Calculated properties

At the r2SCAN+rVV10 level, NbOIBr (C2) shows a formation energy relative to the convex hull of 0.0 meV per atom, a cohesive energy of 4.76 eV per atom, a mass per unit volume of 5.27 g/cc and a formation energy per atom including spin-orbit coupling of -1.620 eV per atom.
According to DFT-r2SCAN, Sb3O4F (Cc) has a c-axis hole effective mass of 3.0 m_e and a b-axis hole mass mh,b of 6.1 m_e.
At the DFT-r2SCAN level, SrRh3P3 (C2/m) shows a Sr 4d PDOS at EF (states/eV/Sr atom) of 0.32, a Rh 4d PDOS at EF (states/eV/Rh atom) of 0.38 and a P 3p PDOS at EF (states/eV/P atom) of 0.28.
At the DFT-r2SCAN level, Ti3WB4 (Pm) shows an electronic DOS at the Fermi energy of 0.38 per eV per atom.